Calculated properties

Calculations on the O–P complex (O_{Se}–P_{Se}) in 2H-WSe₂ (2H structure, cell fixed at measured values, net charge -1, local symmetry C_3v) with RPBE yield an interatomic distance d_O–W from the defect O, averaged over 3 adjacent W atoms of 2.090 Å and an interatomic distance d_P–W from the defect P, averaged over 3 adjacent W atoms of 2.452 Å. Calculations on MoOCl₄ on Si-terminated tetragonal MoSi₂(112) in the presence of preadsorbed iodine (5.6 × 10¹⁴ atoms/cm²) (cell cross-section 1.24 nm^2) with rev-vdW-DF2 (remark: the search may have missed a lower arrangement of the layer; a rough estimate, and no saddle; the path's top lies elsewhere) yield a barrier to passage of the molecule through the surface layer, measured from the gas phase of 0.43 eV. With DFT (PBEsol), we obtain for wurtzite ZnO doped with 8.33% Ca on the cation sites ((0001) film, biaxial strain ε = 0%, one Zn₄₄Ca₄O₄₈ quasirandom cell, lowest-lying unconstrained +P to −P path found, 48 f.u.) (remark: not checked against measurements) a barrier height for polarization switching of 52.2 meV per formula unit. With rev-vdW-DF2, we obtain for an ordered monolayer of the phosphonic acid C10H6F17O3P (R-PO(OH)2 → RPO3H* + ½ H2, R = 1H,1H,2H,2H-perfluorodecyl) on uncoated RuAl(110) substrate (packing density 2.28 molecules/nm², 2 per supercell) (remark: r2SCAN+rVV10's magnetism here may be an artefact) a count of tail torsion angles in the gauche state of 1 per cell, an average number of bonds between adsorbate and surface, Nb of 2 per molecule, an average O–Al bond length (molecule–surface) of 1.91 Å and a distance from the adsorbed molecule's O to the surface Ru it is bonded to of 2.32 Å. With DFT (PBEsol), we obtain for the band of the S-C stretch of CH2 bonded to C and S (one mode per cell) at the reacting site after the step EtSH → SEt* + H* (EtSH dissociates at a bond to H) on bare Mo(110) (1.1 nm² cell) (remark: the product may have lower forms) an average bond length for the stretching mode of 1.844 Å. Calculations on an O atom (bonded to 1 In, 1 Ga and 1 Zn at 1.80 to 2.10 Å) (the higher in coupling of 2 such) in amorphous InGaZnO_x (In/Ga/Zn molar ratio 1/1/2) (defect-free, melt-quenched sample 8) with HSE06 on r2SCAN geometries (remark: such values missed their lab check; a learned potential made the glass) yield a ¹⁷O quadrupole coupling constant (C_Q) of 4.92 MHz. With DFT (r2SCAN), we obtain for the Be–vacancy complex (Be_{B}–V_{N}) in zinc blende BN (lowest-energy configuration for each charge state) (remark: not checked against measurements) a transition level ε(1+/0) measured from the VBM of 0.64 eV, a ∂(ε(+1/0) − E_VBM)/∂P of -18 meV/GPa and a d(EC − ET)/dp, +1/0 level of 22 meV/GPa. With r2SCAN+rVV10//rev-vdW-DF2, we obtain for the reaction Ti(CH3)2Cp2(g) + 6 Al(CH3)2Cl(g) + 13/2 H2(g) → Al3Ti(s) + 3 Al(CH3)Cl2(g) + 2 CpH(g) + 11 CH4(g) (remark: this method missed its lab check, putting depositions too far uphill) a ZPE-uncorrected reaction energy (electronic energies only) of -6.97 eV, a reaction Gibbs energy at 200 °C with all gaseous species at partial pressures of 1 bar of -6.72 eV, a reaction Gibbs energy at 300 °C with all gaseous species at partial pressures of 1 bar of -6.86 eV and a reaction Gibbs energy at 400 °C with all gaseous species at partial pressures of 1 bar of -6.97 eV.